DFT results

the prereaction complex for the ligand exchange TaI₅(g) + AlH(CH₃)₂(g) → TaHI₄(g) + Al(CH₃)₂I(g) (singlet) was studied in ωB97X-D3(BJ), where its distance between the Al and I atoms that become bonded in the reaction equals 2.85 Å and its Mayer bond index of the Al-I bond that the reaction creates equals 0.34.
an intermediate complex in the ligand exchange TiI₄ + AlCl₃ → TiClI₃ + AlCl₂I in the gas phase (singlet, with both the old and the new bonds) was studied in ωB97X-D3(BJ), where its distance between the Al and I atoms that become bonded in the reaction equals 2.57 Å and its Mayer bond index of the Al-I bond that the reaction creates equals 0.72.
Within ωB97X-D3(BJ), the TS for the homogeneous vapor-phase exchange of ligands that converts SiH₂I₂ and AlH₃ into SiH₃I and AlH₂I (singlet path) is found to have a distance between the Al and I atoms of the bond being made of 2.63 Å and a Mayer bond order of the developing aluminum–iodine bond of 0.62.
Within ωB97X-D3(BJ), gaseous AlI2⁻ (singlet, anion of: aluminium diiodide) is found to have an Al–I distance (center to ligand) of 2.675 Å and an iodine–aluminum–iodine angle of 97 °.
the TS for the homogeneous vapor-phase exchange of ligands that converts NbI₅ and AlH(CH₃)₂ into NbHI₄ and Al(CH₃)₂I (singlet path, step 2 of 2) was studied in ωB97X-D3(BJ), where its distance between the Al and I atoms that become bonded in the reaction equals 2.57 Å and its Mayer bond index of the Al-I bond that the reaction creates equals 0.70.
the product complex for the gas-phase ligand-exchange reaction NbI₅ + AlH(CH₃)₂ → NbHI₄ + Al(CH₃)₂I (singlet) was studied in ωB97X-D3(BJ), where its distance between the Al and I atoms that become bonded in the reaction equals 2.64 Å and its Mayer bond index of the Al-I bond that the reaction creates equals 0.61.
Within ωB97X-D3(BJ), the transition state of the gas-phase ligand exchange TaI5 + AlH3 → TaHI4 + AlH2I (singlet path, step 2 of 2) is found to have a distance between the Al and I atoms that become bonded in the reaction of 2.58 Å and a Mayer bond index of the Al-I bond that the reaction creates of 0.71.
Within ωB97X-D3(BJ), the product complex for the gas-phase ligand-exchange reaction NbI₅ + AlH₃ → NbHI₄ + AlH₂I (singlet) is found to have a distance between the Al and I atoms that become bonded in the reaction of 2.46 Å and a Mayer bond index of the Al-I bond that the reaction creates of 1.17.
Within ωB97X-D3(BJ), the ligand redistribution RhCl₃(g) + AlI₃(g) → RhCl₂I(g) + AlClI₂(g) is found to have a length of the reacting Al–I bond in the second reactant of 2.43 Å, a Mayer bond index for the Al-I bond that reacts in the second reactant of 1.29 and a Hirshfeld charge of the aluminum atom in the second reactant of 0.35 e.
Within ωB97X-D3(BJ), an intermediate complex in the ligand exchange MoI₄ + AlH₃ → MoHI₃ + AlH₂I in the gas phase (triplet, with both the old and the new bonds, off the path) is found to have a distance between the Al and I atoms that become bonded in the reaction of 2.63 Å and a Mayer bond index of the Al-I bond that the reaction creates of 0.56.
Within ωB97X-D3(BJ), the reactant complex of the gas-phase ligand exchange NbI5 + AlH(CH3)2 → NbHI4 + Al(CH3)2I (singlet) is found to have a distance between the Al and I atoms that become bonded in the reaction of 2.84 Å and a Mayer bond index of the Al-I bond that the reaction creates of 0.34.